Calculated properties

r²SCAN gives PdPtZr₄ (Cmmm, orthorhombic) (remark: metallic, and in good metals electrons carry most of the heat) a Pugh's ratio B/G of 2.53, a speed of sound (longitudinal) of 4.78 km/s, a transverse sound velocity of 2.43 km/s, an average speed of sound of 2.73 km/s, a characteristic Debye temperature Θ of 299 K and a κ_ph,min of 0.73 W/m-K.
r²SCAN+rVV10 gives Sr3La3YTe8 (R-3m) an average net Bader charge per Sr atom of 1.44 e, an average net Bader charge per La atom of 1.64 e, an average net Bader charge per Y atom of 1.84 e and an average net Bader charge per Te atom of -1.38 e.